Calculated properties

With HSE06, we obtain for spinel zinc gallium oxide a HSE06 Fermi surface complexity factor for electrons of 1, a minimum eigenvalue of the electron effective mass tensor at the HSE06 level of 0.28 m_e, an effective mass m* of electrons along the axis of largest mass from the HSE06 hybrid functional of 0.28 m_e, an assured electron complexity factor (HSE06) of 1, an assured DOS mass md* for electrons from HSE06 of 0.28 m_e and a HSE06 minimum same-k energy spacing from the lowest conduction band to the next near the conduction band minimum (up to 5 eV) of 3.56 eV.
With HSE06, we obtain for hexagonal SrIn2P2 in P63/mmc, no. 194 a HSE06 Fermi surface complexity factor for electrons of 0.9, a minimum eigenvalue of the electron effective mass tensor at the HSE06 level of 0.10 m_e, an effective mass m* of electrons along the axis of largest mass from the HSE06 hybrid functional of 0.13 m_e, a minimum vertical separation between the two lowest conduction bands near the CBM (HSE06) of 0.73 eV, an assured electron complexity factor (HSE06) of 0.9 and an assured DOS mass md* for electrons from HSE06 of 0.11 m_e.
With HSE06, we obtain for tetragonal ordered In0.5Ga0.5N in I-42d, no. 122 a HSE06 Fermi surface complexity factor for electrons of 0.9, a minimum eigenvalue of the electron effective mass tensor at the HSE06 level of 0.13 m_e, an effective mass m* of electrons along the axis of largest mass from the HSE06 hybrid functional of 0.13 m_e, a minimum vertical separation between the two lowest conduction bands near the CBM (HSE06) of 2.44 eV, an assured electron complexity factor (HSE06) of 0.9 and an assured DOS mass md* for electrons from HSE06 of 0.13 m_e.
Calculations on orthorhombic ordered Mg0.5Zn0.5S in Pna21, no. 33 with HSE06 yield a HSE06 Fermi surface complexity factor for electrons of 1, a minimum eigenvalue of the electron effective mass tensor at the HSE06 level of 0.23 m_e, an effective mass m* of electrons along the axis of largest mass from the HSE06 hybrid functional of 0.25 m_e, a minimum vertical separation between the two lowest conduction bands near the CBM (HSE06) of 0.98 eV, an assured electron complexity factor (HSE06) of 1 and an assured DOS mass md* for electrons from HSE06 of 0.24 m_e.